Calculated properties

| formula | space group | case | method | net magnetization [μB per atom] |
|---|---|---|---|---|
| WVS2Se2 | P-6m2 | +2% uniaxial strain along [1-100], other dimensions held | PBE+D3(BJ) | 0.12 |